1. orthorhombic CrMnTi$_{4}$ [Cmme, No. 67], 2/2 superlattice: r²SCAN mean distance from Mn to its 8 nearest neighbours 2.573 Å